First-principles data

When Cs2PbO2 in P-1 is calculated with Kwant, on bands from HSE06 with spin-orbit coupling (remark: or more), the area-specific tunnel resistance at V = 0 is 5 log₁₀ of Ω cm².

When α-gallia is calculated with Kwant, on bands from HSE06 with spin-orbit coupling (remark: or more, for an indirect gap, without phonons), the area-specific tunnel resistance at V = 0 is 5 log₁₀ of Ω cm².

When wurtzite LiBr in P63mc is calculated with Kwant, on bands from HSE06 with spin-orbit coupling (remark: or more), the area-specific tunnel resistance at V = 0 is 5 log₁₀ of Ω cm².